DFT results

orthorhombic Mo1 V2 [Fmmm, #69] by DFT (PBEsol) -> bulk resistivity at room temperature 10.2 μΩ-cm
monoclinic Zn [C2/m, #12] by DFT (PBEsol) -> bulk resistivity at room temperature 5.7 μΩ-cm [expt.: Zn (hcp, P63/mmc): resistivity = 5.9 μΩ cm (293 K)]
Zr4AlSiN2 [P-6m2] by r2SCAN meta-GGA -> bulk resistivity at room temperature 37.4 μΩ-cm
tetragonal Ge2 Ir1 Ni2 Pt1 [P4mm, #99] by DFT (PBEsol) -> bulk resistivity at room temperature 36.1 μΩ-cm
Pd3In2S2 [R-3m] by DFT (PBEsol) -> bulk resistivity at room temperature 53.0 μΩ-cm
cubic Hf1 Mg1 Ni4 [F-43m, #216] by DFT (PBEsol) -> bulk resistivity at room temperature 24.9 μΩ-cm
trigonal C1 N2 Ta5 Zr1 [P3m1, #156] by r2SCAN meta-GGA -> bulk resistivity at room temperature 20.9 μΩ-cm
tetragonal Au2 Ba1 Y1 [P4/mmm, #123], cell parameters taken from BaCaAu2 by DFT (PBEsol) -> bulk resistivity at room temperature 28.3 μΩ-cm
Sr2Zn3Ge [R-3m] by DFT (PBEsol) -> bulk resistivity at room temperature 36.5 μΩ-cm
tetragonal Al2 Pd1 V1 [P4/mmm, #123] by DFT (PBEsol) -> bulk resistivity at room temperature 16.8 μΩ-cm
tetragonal Al1 Zr2 [I4/mcm, #140], cell parameters taken from Zr2Si by DFT (PBEsol) -> bulk resistivity at room temperature 39.7 μΩ-cm [expt.: unstrained Al1 Zr2 (phase not stated): resistivity = 80 μΩ cm (293 K)]
C40 VSi2 by r2SCAN meta-GGA -> bulk resistivity at room temperature 50.6 μΩ-cm [expt.: resistivity = 66.5 μΩ cm (293 K)]
trigonal Al2 Au1 Pt3 Y2 [P3m1, #156], cell parameters taken from Y2Pt3NiAl2 by r2SCAN meta-GGA -> bulk resistivity at room temperature 19.0 μΩ-cm
hexagonal Al3 Cu1 Mg3 Si2 [P-62m, #189] by DFT (PBEsol) -> bulk resistivity at room temperature 16.2 μΩ-cm
tetragonal B1 La1 Pt3 [P4mm, #99] by DFT (PBEsol) -> bulk resistivity at room temperature 8.2 μΩ-cm
cubic Ag3 Pd1 [Pm-3m, #221] by r2SCAN meta-GGA -> bulk resistivity at room temperature 2.2 μΩ-cm
trigonal Cd2 Pt3 [P-3m1, #164] by r2SCAN meta-GGA -> bulk resistivity at room temperature 8.5 μΩ-cm
tetragonal Al5 Cu1 Mo2 [P4/mmm, #123] by DFT (PBEsol) (remark: doubtful) -> bulk resistivity at room temperature 29.9 μΩ-cm
hexagonal Ag2 Ba1 Ga3 [P6/mmm, #191] by r2SCAN meta-GGA -> bulk resistivity at room temperature 24.3 μΩ-cm
tetragonal Al2 In1 La1 Si1 [I4mm, #107] by r2SCAN meta-GGA -> bulk resistivity at room temperature 40.0 μΩ-cm
Au3Cu [P63/mmc] by r2SCAN meta-GGA -> bulk resistivity at room temperature 4.7 μΩ-cm [expt.: Au3Cu (disordered fcc (A1), Fm-3m): resistivity = 2.3 μΩ cm (298 K, phonon part only, residual resistivity subtracted)]
tetragonal In1 V2 [I4/mmm, #139] by r2SCAN meta-GGA -> bulk resistivity at room temperature 16.4 μΩ-cm
orthorhombic Pd3 Pt1 Ti2 [Pmm2, #25] by DFT (PBEsol) -> bulk resistivity at room temperature 25.2 μΩ-cm
hexagonal Al1 Si1 Y1 [P-62m, #189] by DFT (PBEsol) (remark: doubtful) -> bulk resistivity at room temperature 82.2 μΩ-cm